First-principles data

formula, space group, case, theory, remark, result
HfSiO4, I41/amd, "B on Si's site next to P on Si's site, charge 0, atom: O with 1 P at 1.54 Å and 2 Hf at 2.22 to 2.32 Å, 1.5 Å from the defect", r2SCAN ΔSCF, such values missed their lab check, core-level O 1s binding-energy shift (relative to the perfect crystal) 1.19 eV; initial-state part of the O 1s shift (relative to the perfect crystal) 1.02 eV; final-state (screening) part of the O 1s shift (relative to the perfect crystal) 0.17 eV
atomic Cl adsorbed on Al/Co-terminated CoAl(110) precovered with 6.6 Cl per nm², -, cell cross-section 0.91 nm^2, optB88-vdW//rev-vdW-DF2, the same calculation in rev-vdW-DF2 missed its lab check on clean surfaces, adsorption energy (negative if bound) -2.90 eV; change in adsorption energy from the clean surface (positive if weaker) 0.85 eV